Computed values

Formula  Symmetry  System  Theory  Result
CoCu3  Cmcm, no. 63  (001) surface, 5.3 Å film  DFT (PBEsol)  mean nearest-neighbour distance 2.409 Å; z_max − z_min of the slab's atomic positions 3.517 Å; smallest interatomic separation 2.255 Å
ScCu2N2Cl  P-6m2, no. 187  (11-20) surface, 4.8 Å film  r2SCAN meta-GGA  mean nearest-neighbour distance 1.977 Å; z_max − z_min of the slab's atomic positions 4.388 Å; smallest interatomic separation 1.881 Å
GaAlPSb  R3m, no. 160  (11-20) surface, 6.2 Å film  DFT (PBEsol)  mean nearest-neighbour distance 2.431 Å; z_max − z_min of the slab's atomic positions 4.928 Å; smallest interatomic separation 2.330 Å
3R-niobium diselenide  R3m, no. 160  2D sheet, 3 layers  PBE+D3(BJ)  mean nearest-neighbour distance 2.593 Å; height difference Δz between the highest and lowest atoms 15.86 Å; average layer spacing d_avg 6.241 Å
ordered Ga0.4Al0.6Sb  Cm, no. 8  (010) surface, 4.4 Å film  DFT (PBE)  mean nearest-neighbour distance 2.644 Å; z_max − z_min of the slab's atomic positions 2.821 Å; smallest interatomic separation 2.639 Å
CoNi2Cu2  I4/mmm, no. 139  (110) surface, 5.3 Å film  DFT (PBEsol)  mean nearest-neighbour distance 2.424 Å; z_max − z_min of the slab's atomic positions 3.522 Å; smallest interatomic separation 2.383 Å
MgIn  -  (110)-oriented film, about 9 Å thick ({100} on the underlying cubic axes), with Cd for the outermost In  DFT (PBEsol)  mean nearest-neighbour distance 3.128 Å; height difference Δz between the highest and lowest atoms 6.904 Å; nearest-neighbour distance from a substitution site to the rest of the slab 3.109 Å
InGaSeTe  R3m, no. 160  2D sheet, 3 layers  r²SCAN+D3(BJ)  mean nearest-neighbour distance 2.633 Å; height difference Δz between the highest and lowest atoms 22.06 Å; average layer spacing d_avg 8.465 Å
LiSn2As2  R-3m  (11-20) surface, 8.0 Å film  DFT (PBEsol)  mean nearest-neighbour distance 2.664 Å; z_max − z_min of the slab's atomic positions 6.087 Å; smallest interatomic separation 2.588 Å
Ga2InAsSb2  P3m1, no. 156  (11-20) surface, 6.5 Å film  DFT (PBEsol)  mean nearest-neighbour distance 2.593 Å; z_max − z_min of the slab's atomic positions 5.223 Å; smallest interatomic separation 2.462 Å
AlInN2  R3m  (11-20) surface, 4.9 Å film  DFT (PBEsol)  mean nearest-neighbour distance 1.895 Å; z_max − z_min of the slab's atomic positions 3.631 Å; smallest interatomic separation 1.810 Å
Sc2Sb2S3Te3  Cm, no. 8  2D sheet, 1 layer  PBE+D3(BJ)  mean nearest-neighbour distance 2.694 Å; height difference Δz between the highest and lowest atoms 6.967 Å; a-axis length 3.994 Å; lattice parameter b 6.900 Å